Simulation summary

MgO (Fm-3m), C on O's site, charge +4, C3v symmetry | RPBE at r²SCAN's lattice | average distance between the defect C atom and 3 neighboring O atoms: 1.477 angstrom
amorphous mixed oxide of indium, gallium and zinc in the atomic proportions 1:1:4, O atom (bonded to 1 Ga and 2 Zn; 2.95 Å from the defect) at an O vacancy holding one H (charge +1; as H on metal; the missing O was bonded to 2 Ga and 2 Zn; nearest metals Ga at 1.8 Å, Ga at 1.9 Å, Zn at 2.5 Å, Zn at 2.7 Å and Zn at 3.3 Å) | r2SCAN (remark: not checked against measurements; a learned potential made the glass; includes a lasting rearrangement of the glass; without the cell's charged background, about 0.2 eV higher per unit of positive charge; with the core hole its sign may differ) | initial-state contribution to the O 1s binding energy shift from the average over O atoms in the defect-free film: 0.10 eV | initial-state oxygen 1s core-electron binding energy minus that of the same atom without the defect: -0.02 eV
the reaction SiH2Cl2* → SiHCl2* + H* on Si-terminated Mo3Si(110) precovered with 5.9 I per nm², 1.35 nm² cell | r²SCAN+rVV10//rev-vdW-DF2 (remark: not checked against measurements; an adsorbed state may be short-lived) | energy of reaction with all species adsorbed separately: 1.04 eV
amorphous mixed oxide of indium, gallium and zinc in the atomic proportions 1:2:1, Ga atom (bonded to 5 O; 2.41 Å from the defect) at interstitial H (charge -1; as a hydroxyl; nearest metals Ga at 2.4 Å, Ga at 2.4 Å, In at 2.8 Å, Ga at 2.9 Å and Ga at 3.0 Å) | r2SCAN (remark: not checked against measurements; a learned potential made the glass; it may ionize in a larger cell; metals trap two of the electrons, and in HSE06 such forms are almost never as stable as charge +1; includes a lasting rearrangement of the glass; without the cell's charged background, about 0.2 eV higher per unit of positive charge; with the core hole its sign may differ) | initial-state contribution to the Ga 1s binding energy shift from the average over Ga atoms in the defect-free film: 0.19 eV | initial-state gallium 1s core-electron binding energy minus that of the same atom without the defect: 0.26 eV
Ni(PF3)4* → Ni(PF3)3* + PF3* on the (111) face of NiSi, Ni/Si-terminated, with 3.9 CH3 nm⁻² preadsorbed, A = 1.54 nm² | r²SCAN+rVV10//rev-vdW-DF2 (remark: the same calculation in rev-vdW-DF2 missed its lab check on clean surfaces' barriers; the barrier may be too high, as the path starts above the reactants' lowest state; the clean surface was searched harder than the layer) | change in apparent activation energy relative to the clean surface, both measured from the gas phase: 0.52 eV
amorphous Ga-Zn-O with Ga:Zn = 1:1, Zn atom (with a share of the trapped electrons; neighbours O at 1.92, 2.04 and 2.14 Å; nearest metal Ga at 2.35 Å; 2.36 Å from the defect) at an O vacancy holding one H (charge -1; as H on metal; the missing O was bonded to 2 Ga and 1 Zn; nearest metals Ga at 1.8 Å, Ga at 1.8 Å, Zn at 2.4 Å, Zn at 3.0 Å and Zn at 3.3 Å) | r²SCAN ΔSCF (remark: not checked against measurements; a learned potential made the glass; metals trap two of the electrons; without the cell's charged background, about 0.2 eV higher per unit of positive charge) | XPS chemical shift ΔE_b of the Zn 2p level relative to its mean in the defect-free film: -0.06 eV
borosilicate glass with 4 B per 15 Si and one extra W atom, averaged over the lowest-energy site in each cell | DD-PBE0 on r²SCAN geometries (remark: not checked against measurements; the glass is a bond-switching model) | triple donor level (3+/2+) above E_v: 2.89 eV | transition level (2+/0) above E_v: 5.38 eV
HfN/Zn0.67Mg0.33O/HfN stack in short circuit ((0001)-oriented wurtzite film, N-terminated (111) electrodes), 8-cation-plane alloy slab with ordered zigzag chains of the minor cation, HfN in the NaCl structure epitaxially strained to the slab, atomically abrupt contacts, no domain walls | r²SCAN+rVV10 (remark: not checked against measurements; an electrode reconstructed; a band edge is near the Fermi level in r2SCAN+rVV10, so carriers may spill into the film) | polarisation along the film normal at mid-thickness as a proportion of its bulk value: 97 %
tetragonal SrTiO3 (I4/mcm), Cu on Ti's site, net spin 2 μB at charge -1 and 1 μB at charge -2 | HSE06 (remark: depends on the cell's size; may include a distortion of the host itself; such barriers missed their lab check, and real ones can be far lower) | Marcus activation energy for electron capture by the defect in charge state -1: 0.32 eV | height of the crossing point above the initial-state minimum in the configuration coordinate diagram, hole capture at q = -2: 0.02 eV | Marcus-theory energy barrier to hole capture, initial charge -2: 0.02 eV
reaction SiF3(CH2F) + H2O → CH3F + SiF3(OH) in aqueous solution, 1 molar in pure water, molecules treated as undissociated, explicit solvent omitted | LC-ωPBE-D3(BJ)/SMD//B3LYP-D4 (remark: checked against only a few measurements) | reaction Gibbs energy Δ_rG at 25 °C: -118.1 kJ mol⁻¹
corundum (aluminum oxide), vacancy on the Al sublattice complexed with a Hf substitutional on Al, charge state 0, total spin 1, approximate point group C1 | PBEsol on HSE06 geometries | combined contribution of all aluminum atoms to the net spin magnetisation: -0.01 electrons | combined contribution of all hafnium atoms to the net spin magnetisation: 0.00 electrons | combined contribution of all oxygen atoms to the net spin magnetisation: 2.01 electrons
amorphous mixed oxide of indium, gallium and zinc in the atomic proportions 1:3:6, Zn atom (bonded to 4 O; 3.63 Å from the defect) at interstitial H (charge -1; as a hydroxyl; nearest metals Zn at 2.4 Å, Ga at 2.4 Å, Zn at 2.5 Å, Zn at 2.6 Å and Ga at 2.6 Å) | LAK on r²SCAN geometries (remark: such values missed their lab check; a learned potential made the glass; metals trap two of the electrons, and in HSE06 such forms are almost never as stable as charge +1; includes a lasting rearrangement of the glass) | ⁶⁷Zn quadrupole coupling constant (C_Q): -14.6 MHz